First-principles data

We ran DFT-r2SCAN on a Zn atom (bonded to 5 O; 3.21 Å from the defect) at an O vacancy holding one H (charge -1; as H on metal; the missing O was bonded to 1 Ga and 2 Zn; nearest metals Zn at 1.3 Å, Zn at 1.6 Å, Ga at 1.7 Å, In at 3.1 Å and Zn at 3.5 Å) in low-density amorphous InGaZnO4 (5.24 g/cm³) (remark: such values missed their lab check; a learned potential made the glass; metals trap two of the electrons, and in HSE06 such forms are almost never as stable as charge +1) and found that its zinc-67 quadrupolar coupling C_Q is -11.7 MHz and its electric field gradient asymmetry parameter is 0.28.

We ran LAK on r2SCAN geometries on a Zn atom (bonded to 4 O; 3.12 Å from the defect) at interstitial H (charge -1; as a hydroxyl; nearest metals Ga at 2.5 Å, Ga at 2.5 Å, Zn at 2.5 Å, Zn at 2.6 Å and Zn at 2.8 Å) in amorphous Ga-Zn-O with Ga:Zn = 1:1 (remark: such values missed their lab check; a learned potential made the glass; metals trap two of the electrons, and in HSE06 such forms are almost never as stable as charge +1) and found that its zinc-67 quadrupolar coupling C_Q is -13.3 MHz.

We ran HSE06 on r2SCAN geometries on a Zn atom (bonded to 4 O; 3.82 Å from the defect) at interstitial H (charge +1; as a hydroxyl; nearest metals Zn at 2.4 Å, Zn at 2.4 Å, Zn at 2.4 Å, In at 2.5 Å and In at 2.7 Å) in amorphous In-Zn-O with In:Zn = 1:3 (remark: such values missed their lab check; a learned potential made the glass; the sign means little, as η is near 1) and found that its zinc-67 quadrupolar coupling C_Q is 16.3 MHz.

When a Zn atom (bonded to 4 O; 3.73 Å from the defect) at an O vacancy holding one H (charge +1; as H on metal; the missing O was bonded to 2 In, 1 Ga and 1 Zn; nearest metals In at 2.0 Å, In at 2.2 Å, Zn at 2.5 Å, Ga at 2.8 Å and Zn at 3.6 Å) in amorphous multicomponent oxide with In, Ga and Zn cations in a mole ratio of 5:1:3 is calculated with HSE06 on r2SCAN geometries (remark: such values missed their lab check; a learned potential made the glass; the structure isn't a minimum in HSE06), the zinc-67 quadrupolar coupling C_Q is 18.2 MHz.